Simulation summary

crystal & symmetry & case & theory & remark & result & experiment \\
\hline
Al1 Cu2 Nb1 & Fm$\bar{3}$m & - & SOGGA & - & electronic DOS in a window of about ±0.2 eV centered on the Fermi energy 0.722 states/eV per atom; avg. Fermi velocity v$_{F}$ 3.007 10⁵ m/s; G$_{H}$ 45.85 GPa; VRH-averaged elastic modulus E 126.2 GPa; single-crystal elastic constant C11 196.0 GPa; single-crystal elastic constant C12 157.2 GPa & - \\
As1 Au1 C2 Ta4 & P$\bar{6}$m2 & biaxial ε$_{∥}$ = +1.6%, (0001) plane & DFT (r2SCAN) & - & out-of-plane strain ε$_{⊥}$ for the (0001) orientation -1.284 % & - \\
Pb3Fe2O4Cl2 & I4/mmm & - & r2SCAN+rVV10 & - & net spin moment 0.72 μB/atom & - \\
H6 Mg2 Ru1 & Fm$\bar{3}$m & under an applied pressure of 12 GPa & hybrid DFT (HSE06) & - & lattice parameter along the a axis 6.331 angstrom; density 4.077 g cm⁻³; mean nearest-neighbour (NN) spacing 1.783 angstrom; shortest bond length from Mg to its first coordination sphere 2.239 angstrom; d$_{max}$ from Mg to its first coordination shell 2.239 angstrom; volumetric strain -10.82 % & - \\
FeZn2Al3Ga3 & P-62m & - & PBEsol+DMFT & - & largest long-lived d-shell local moment in the paramagnetic state 0.227 μB; highest instantaneous on-site magnetic moment of the d electrons 1.635 μB; quasiparticle mass renormalization 1.140 & - \\
Fe2 Sn2 Y1 & I4/mmm & - & DFT (r2SCAN) & - & formation enthalpy -0.18 eV/atom & - \\
MgHg3S2Se2 & R3m & - & PET-MAD-S 1.6 (machine-learned potential) & - & lowest zone-center optical phonon frequency (negative if imaginary) -109.5 cm^-1 & - \\
Co6 Fe5 In1 & Immm & biaxial ε$_{∥}$ = -0.8%, (001) plane & HISS & - & theoretical band gap 0.00 eV & - \\
Co2O3 & Ia-3 & - & PBEsol+DMFT & - & theoretical band gap 0.00 eV & Co2O3 (phase not stated): band gap 1.8 eV (approximate value) \\
Cu1 F6 Zr1 & Fm$\bar{3}$m & with the lattice vectors of ZrAuF$_{6}$ & MVS & - & theoretical band gap 0.00 eV & - \\
In1 Mn2 W1 & P4/mmm & - & DFT (PBEsol) & - & formation enthalpy 0.15 eV/atom & - \\
Cs2TlRhCl6 & Fm-3m & - & DFT (PBEsol) & - & electron band mass 0.40 m_e & - \\
Pd & Fm$\bar{3}$m & biaxial ε$_{∥}$ = -0.75%, (111) plane & DFT (r2SCAN) & - & electronic DOS in a window of about ±0.2 eV centered on the Fermi energy 2.152 states/eV per atom; avg. Fermi velocity v$_{F}$ 2.931 10⁵ m/s; elastic strain energy 1.235 meV/atom; average of the two in-plane principal stresses (tension taken as positive) -1.981 GPa & - \\
Co5 Fe1 & Cmmm & - & MACE-MPA-0 (machine-learned potential) & - & G$_{H}$ 73.69 GPa; VRH-averaged elastic modulus E 192.5 GPa; Poisson's ratio (Voigt–Reuss–Hill average) 0.306; isotropic aggregate V$_{P}$ 5.503 km s⁻¹; transverse sound velocity v$_{t}$ of the polycrystalline aggregate 2.908 km s⁻¹; Θ$_{D}$ (elastic) 433.4 K & - \\
Al1 As1 Ga1 P1 & Pmm2 & (001) biaxial strain, ε$_{∥}$ = -3%, ε$_{⊥}$ = 0 & GFN1-xTB (tight binding) & - & elastic strain energy 20.24 meV/atom; average of the two in-plane principal stresses (tension taken as positive) -5.254 GPa & - \\
Ba2InTe4 & P21/m & +3% biaxial strain in the (001) plane & DFT (r2SCAN) & - & theoretical band gap 0.00 eV & - \\
Pd5 Sn2 & P4/mmm & - & hybrid DFT (HSE06) & - & bulk modulus B 148 GPa & - \\
Cl10 Cs1 Li1 Sn4 & I422 & - & DFT (PBEsol) & - & electron band mass 0.57 m_e & - \\
Se2 Si1 & P$\bar{3}$m1 & - & r2SCAN+D3(BJ) & - & theoretical direct band gap 1.481 eV & - \\
Cd5ZnS4TeSe & Pm & - & DFT (r2SCAN) & - & formation enthalpy -0.74 eV/atom & - \\
K1 Nb1 Se2 & P6$_{3}$/mmc & - & MACE-MPA-0 (machine-learned potential) & - & formation enthalpy -0.99 eV/atom & - \\
Ge2 Pb1 Si5 & Pmm2 & under an applied pressure of 6 GPa & DFT (r2SCAN) & - & mean atomic volume 21.3 Å³/atom & - \\
Al2 Rh2 Si1 & P$\bar{3}$m1 & - & DFT (PBEsol) & without LO-TO splitting & highest optical phonon frequency at Γ 352 cm^-1 & - \\
Nb1 Sn2 Ta1 Y2 & P$\bar{4}$m2 & - & HSE03 & - & lowest zone-center optical phonon frequency (negative if imaginary) 81.70 cm^-1 & - \\